Formula & Space group & Case & Theory & Remark & Result \\
\hline
a-InGaO (In:Ga = 2:1) & - & O atom (bonded to 3 In; 3.92 Å from the defect) at interstitial H (charge -1; as H on metal; nearest metals Ga at 1.7 Å, In at 1.9 Å, Ga at 3.0 Å, In at 3.2 Å and In at 3.4 Å) & r2SCAN & such values missed their lab check; a learned potential made the glass; the structure isn't a minimum in HSE06; usually not the lowest form at this charge & C_Q (e²qQ/h) of ¹⁷O 2.74 MHz; EFG tensor asymmetry 0.28 \\
CH3O adsorbed on Mo(321) precovered with 2.4 (Cp) per nm² & - & 1.67 nm² cell & rev-vdW-DF2 & the layer has a lower arrangement that the search missed & net charge of the adsorbed species by Bader analysis -0.63 e; Δφ on adsorption -0.04 eV; highest adsorbate normal-mode frequency (harmonic approximation) 2963 1/cm \\
magnesium zinc selenide MgZn$_{3}$Se$_{4}$ & P$\bar{4}$3m & B incorporated on the Zn sublattice, chemically ordered alloy & HSE06 & - & minimum B–Se interatomic distance in charge state +1 2.12 Å; B dopant offset from the lattice site at q = +1 0.03 Å \\
a-GaZnO (Ga:Zn = 2:1) & - & O atom (bonded to 2 Ga and 1 Zn at 1.84 to 1.92 Å), pristine, quenched model 8 & r²SCAN with semicore states & such values missed their lab check; a learned potential made the glass & C_Q (e²qQ/h) of ¹⁷O 5.62 MHz \\
dangling-bond C adatom (hollow site, Si3 backbonds) near SiO₂/4H-SiC on the polar faces, model 3 & - & 0.5 Å into the amorphous SiO2 from interface 1, the Si face, (0001), of 4H-SiC against SiO2, total charge 0, reaction: C• + H2 → C-H + H & r²SCAN+rVV10 + transition-state theory with a kT/h prefactor & one path at one site in one model; the products have a lower arrangement; the same calculation in HSE06 missed its lab check & log10 k_r (s⁻¹, ZPE-corrected, T = 125 °C) 8.9; log10 k_r (s⁻¹, ZPE-corrected, T = 400 °C) 10.8 \\
amorphous oxide with a metal composition of In:Ga:Zn = 1:3:2 & - & O atom (bonded to 1 In and 2 Zn; 3.46 Å from the defect) at interstitial H (charge -1; as a hydroxyl; nearest metals Zn at 2.6 Å, Zn at 2.7 Å, Ga at 2.7 Å, In at 2.8 Å and Ga at 2.9 Å) & r2SCAN & such values missed their lab check; a learned potential made the glass; metals trap two of the electrons, and in HSE06 such forms are almost never as stable as charge +1 & C_Q (e²qQ/h) of ¹⁷O 5.02 MHz; EFG tensor asymmetry 0.22 \\
gaseous tantalum pentabromide (TaBr5) & - & Br atom (bonded to Ta; Br-Ta 2.42 Å; one of 3 alike), free molecule & all-electron r²SCAN ΔSCF on r²SCAN+rVV10 geometries & its lab check passed, but lacked some of these elements & Br 3d5/2 core-level shift (CLS) from the line of Br bound to H in gas-phase HBr -1.13 eV \\
amorphous In-Ga-Zn oxide (In:Ga:Zn = 5:1:6) & - & O atom (bonded to 3 In and 1 Zn; 2.93 Å from the defect) at an O vacancy holding two H (charge 0; as one H on metal and a hydroxyl; the missing O was bonded to 2 In and 1 Ga; nearest metals Ga at 1.9 Å, In at 2.3 Å, In at 2.5 Å, Zn at 3.2 Å and Zn at 3.8 Å) & r2SCAN & not checked against measurements; a learned potential made the glass; it may ionize in a larger cell; with the core hole its sign may differ & initial-state O 1s binding energy relative to the average for oxygen in the defect-free film -0.01 eV; O 1s BE shift (initial state only, same atom, defective minus pristine) -0.03 eV \\
single cobalt adatom on Al(111) whose surface layer is a quarter Bi & - & - & transition-state theory on RPBE & not checked against measurements; the adatom is metastable, as it's lower once it enters or rearranges the surface; the adatom is partly embedded, or the surface buckles under it; the added element's arrangement is assumed; the prefactor is assumed, and may be tenfold off & per-path rate constant for hopping in the lowest-barrier direction at 25 °C 15000 s⁻¹; per-path rate constant for hopping in the lowest-barrier direction at 100 °C 1e+06 s⁻¹; per-path rate constant for hopping in the lowest-barrier direction at 250 °C 1.3e+08 s⁻¹; per-path rate constant for hopping in the lowest-barrier direction at 400 °C 2.1e+09 s⁻¹ \\
a single Pd adatom on bare β-Si3N4(0001) & - & - & HSE06+D3(BJ)//r²SCAN+rVV10 & the same calculation in r2SCAN+rVV10 missed its lab check on metal adatoms; the surface is metastable, as it has a lower form & E_b of the adatom relative to the free atom (negative = bound) -3.753 eV \\
the reaction H2O* → OH* + H* on Rh(211) precovered with 1.7 (MeCp) per nm² & - & 1.78 nm² cell & RPBE//rev-vdW-DF2 & not checked against measurements; the layer rearranges into a lower form than its reference; the layer has a lower arrangement that the search missed & surface reaction energy ΔE, each adsorbate in its own cell -0.72 eV \\
the reactant complex of the gas-phase protolysis V(N(CH3)2)4 + HCOOH → V(N(CH3)2)3(HCOO) + HN(CH3)2 & - & doublet & ωB97X-D3(BJ) & - & H-N internuclear distance for the bond formed in going from reactants to products 1.64 Å; Mayer bond order (MBO) of the H–N bond created during the reaction 0.15 \\